Simulation summary

Compound & Case & Theory & Total net Bader charge summed over the adsorbate atoms [e] & Adsorbate-induced work function change [eV] & Largest harmonic frequency of the adsorbed species [1/cm] \\
\hline
H2 adsorbed on Ni-terminated δ-Ni2Si(100) (axes b < a < c) precovered with 11.5 H per nm² & 1.05 nm² cell & rev-vdW-DF2 & 0.00 & -0.32 & 3053 \\